Simulation summary

Q: What does DFT-PBEsol give for tetragonal RbHI2 (space group No. 140)?
A: The static relative permittivity is 8.0.

Q: What does DFT (r2SCAN) give for rhombohedral ThNCl (space group No. 166)?
A: The static relative permittivity is 12.0.

Task: estimate the DFT-PBEsol result for orthorhombic Mg2GeO4 (space group No. 74).
Answer: static relative permittivity 8.7

Q: What does DFT-PBEsol give for tetragonal La2GeMoO8 (space group No. 82) (+2.4% (001) biaxial strain)?
A: The static relative permittivity is 18.0.

Task: estimate the DFT-PBEsol result for triclinic Ba2SnPb3O6 (space group No. 1).
Answer: static relative permittivity 17.0

Task: estimate the DFT (r2SCAN) result for cubic PbTiF6 (space group No. 225) (uniaxial [001] strain of +1.5%).
Answer: static relative permittivity 13.9

Task: estimate the DFT-PBEsol result for orthorhombic InS (space group No. 58) (-0.5% (001) biaxial strain).
Answer: static relative permittivity 19.0

Q: What does DFT-PBEsol give for trigonal Al2PAs (space group No. 156) (under uniaxial strain of +3% in the [0001] direction, other dimensions fixed)?
A: The static relative permittivity is 11.3.